First-principles data

r2SCAN+rVV10 gives Lu5Bi3S12 (Pm) a net magnetization of 0.00 μB per atom.
r2SCAN gives Ca<sub>8</sub>Gd<sub>15</sub>AuO<sub>32</sub> (Cm) a ΔE<sub>f</sub> of -3.30 eV/atom.
r2SCAN+rVV10 predicts that a (100) slab of ordered ZnTe<sub>0.75</sub>Se<sub>0.25</sub> (P-43m) has a γ<sub>surf</sub> of 0.58 J/m2.
r2SCAN+rVV10 gives a (01-12) slab of Y<sub>2</sub>Zr<sub>2</sub>O<sub>6</sub>ClF (R-3m) a γ<sub>surf</sub> of 0.94 J/m2.
r2SCAN gives Sr<sub>10</sub>As<sub>2</sub>Se<sub>7</sub> (P-1) a ΔE<sub>f</sub> of -2.09 eV/atom.
r2SCAN predicts that La<sub>2</sub>Os<sub>3</sub>Rh (P6<sub>3</sub>/mmc) has a net magnetization of 0.00 μB per atom.
r2SCAN+rVV10 gives Zn<sub>5</sub>Al (P6<sub>3</sub>/mmc) a net magnetization of 0.00 μB per atom.
PBEsol gives RbWO<sub>3</sub> (Pm-3m) a modulus of rigidity (G) of 139 GPa and an E of 344 GPa.
r2SCAN predicts that Sc<sub>6</sub>Ta<sub>3</sub>C<sub>6</sub>S<sub>2</sub>Br (P6<sub>3</sub>/mmc) has a modulus of rigidity (G) of 122 GPa and an E of 295 GPa.
r2SCAN predicts that Ni<sub>2</sub>Ge<sub>2</sub>Se<sub>3</sub>S (Fmm2) has a cell volume per atom of 20.9 Å^3/atom.
HSE06 gives SnGeSi2As4 (C2/m) a calculated smallest direct band-gap energy E<sub>g</sub>,dir of 0.20 eV and a bandgap calculated with spin–orbit coupling (SOC) of 0.19 eV.
HSE06 gives RbNaLi6Si8O20 (C2/m) a calculated E<sub>g</sub> of 6.05 eV.
HSE06 gives K<sub>2</sub>TeOF<sub>4</sub> (Cmcm) a calculated smallest direct band-gap energy E<sub>g</sub>,dir of 6.55 eV.
r2SCANh predicts that CuAu-type In<sub>0.5</sub>Ga<sub>0.5</sub>P has a ΔE<sub>f</sub> of -0.45 eV/atom.
r2SCAN gives Y<sub>2</sub>HfTa<sub>2</sub>Ge<sub>4</sub> (P2<sub>1</sub>) a ΔE<sub>f</sub> of -0.77 eV/atom.
HSE06 gives Zn<sub>3</sub>BeS<sub>4</sub> (R3m) a calculated smallest direct band-gap energy E<sub>g</sub>,dir of 3.83 eV.